{"compound": "orthorhombic YGaCu2O4", "space_group": "Imm2", "method": "r²SCAN", "ρ [g/cm3]": 5.518, "mean nearest-neighbour (NN) spacing [Å]": 1.899, "length of lattice vector a [Å]": 3.270, "cell length b [Å]": 22.77, "unit-cell parameter c [Å]": 5.654, "mean Y–neighbor distance (6 nearest neighbors) [Å]": 2.250}
{"compound": "tetragonal Ba2Nb5O9", "space_group": "P4/mmm", "system": "substitutional cesium on the barium site, 1 out of 4", "method": "HSE", "electronic density of states near the Fermi level (within about 0.4 eV) [states/eV per atom]": 0.113}
{"compound": "(10-10)-oriented β-dichromium nitride surface", "system": "4.1 Å slab", "method": "GGA-PBEsol", "work function φ [eV]": 4.29, "lab value": "Cr2N (P-31m): work function 3.45 eV (film, 298 K, ion-plasma coating on steel, glow-discharge cleaned, contact potential difference)"}
{"compound": "(0001)-oriented hexagonal VPt3 surface", "space_group": "P63/mmc", "system": "8.9 Å slab", "method": "r²SCAN", "surface energy σ [J m⁻²]": 1.77}
{"compound": "cubic La3ZrO", "space_group": "Pm-3m", "system": "neutral oxygen monovacancy, 40 atoms per supercell", "method": "r²SCAN", "mean outward displacement of first-shell atoms from the defect site [Å]": 0.036, "displacement d_max of the most displaced host atom [Å]": 0.036}
{"compound": "TiMo3", "space_group": "Cmmm", "system": "neutral Ti vacancy, 36-atom cell, Mo-rich", "method": "r2SCAN+rVV10", "E_f [eV]": 2.93}
{"compound": "HfIr3B4", "space_group": "P63/m", "system": "neutral B-on-Ir antisite, 32-atom cell", "method": "LDA", "electronic density of states near the Fermi level (within about 0.4 eV) [states/eV per atom]": 0.238}
{"compound": "Na2SO3", "space_group": "P-3", "system": "neutral Na vacancy (site 1 of 3), 36-atom cell, from the pure elements", "method": "r2SCAN+rVV10", "E_f [eV]": 4.03}
{"compound": "NbPd2", "space_group": "I4/mmm", "system": "(110) surface, 7.1 Å film", "method": "HSE", "work function φ [eV]": 4.61}
{"compound": "(001)-oriented monoclinic Ca4PdIn surface", "space_group": "C2/c", "system": "11.2 Å slab", "method": "HSE", "remark": "doubtful: it includes the strain energy of another functional's geometry", "surface energy σ [J m⁻²]": 0.65}
{"compound": "trigonal ordered InP0.5Sb0.5", "space_group": "P-3m1", "method": "GGA-PBEsol", "cell volume per atom [Å³ per atom]": 23.8}
{"compound": "Ag2AlTeSe4", "space_group": "P1", "system": "Ge substituting for Al, 1 in 4", "method": "r²SCAN", "length of lattice vector a [Å]": 6.260, "cell length b [Å]": 6.589, "unit-cell parameter c [Å]": 6.604, "average distance from the dopant site to its 4 nearest neighbors [Å]": 2.390, "atomic volume change ΔΩ/Ω_0 [%]": 1.735}
{"compound": "triclinic ordered AgCd0.5Zn1.5GaS4", "space_group": "P1", "system": "substitutional tellurium on the sulfur site (site 2 of 8), 1 out of 16", "method": "HSE", "substitution energy [eV]": 0.91}
{"compound": "CaB2GeO6", "space_group": "R-3", "system": "Bi substituting for Ge, 1 in 4", "method": "HSE", "length of lattice vector a [Å]": 4.767, "unit-cell parameter c [Å]": 16.10, "average distance from the dopant site to its 6 nearest neighbors [Å]": 2.183, "atomic volume change ΔΩ/Ω_0 [%]": 5.292}
{"compound": "(100)-oriented tetragonal InAl2P2As surface", "space_group": "I-4m2", "system": "6.0 Å slab", "method": "r²SCAN", "IP [eV]": 5.58}
{"compound": "Hf3Ta2C5", "space_group": "C2/m", "system": "neutral C vacancy (site 2 of 3), 30-atom cell", "method": "GGA-PBEsol", "electronic density of states near the Fermi level (within about 0.4 eV) [states/eV per atom]": 0.243}
{"compound": "hexagonal Hf4GeC2Bi", "space_group": "P-6m2", "method": "GGA-PBEsol", "remark": "without LO-TO splitting", "highest Γ-point phonon frequency [1/cm]": 594}
{"compound": "rhombohedral BaSr8As6", "space_group": "R-3", "method": "GGA-PBEsol", "Voigt–Reuss–Hill shear modulus [GPa]": 16.99, "VRH Young's modulus [GPa]": 43.76, "elastic stiffness coefficient c11 [GPa]": 67.72, "elastic stiffness coefficient c12 [GPa]": 30.02}
{"compound": "(110)-oriented tetragonal ScTiAg4 surface", "space_group": "P4/mmm", "system": "9.7 Å slab", "method": "HSE", "electronic density of states near the Fermi level (within about 0.2 eV) [states/eV per atom]": 0.365, "spin polarization near E_F [%]": -36.98, "maximum site-projected spin moment [μ_B]": 1.585}
{"compound": "WMoS2Te2", "space_group": "Pm", "system": "sheet, 1 layer", "method": "PET-OMat-S+D3(BJ) (machine-learned potential)", "cleavage energy [J m⁻²]": 0.62}
{"compound": "tetragonal La2Sc2Ge2N", "space_group": "I4/mmm", "method": "r²SCAN", "length of lattice vector a [Å]": 4.401, "unit-cell parameter c [Å]": 16.01}
{"compound": "tetragonal VNi2Al3", "space_group": "P4/mmm", "system": "neutral aluminum monovacancy (13-fold site), relative to the pure elements, supercell of 24 atoms", "method": "r²SCAN", "E_f [eV]": 3.15}
{"compound": "monoclinic ordered Mg0.25Zn0.75Se0.25Te0.75", "space_group": "Cm", "system": "neutral magnesium self-interstitial, 32 atoms per supercell", "method": "r²SCAN", "displacement d_max of the most displaced host atom [Å]": 2.827}
{"compound": "HfTa3C2", "space_group": "P63/mmc", "system": "neutral C vacancy, 48-atom cell, from the pure elements", "method": "r²SCAN", "E_f [eV]": 1.90}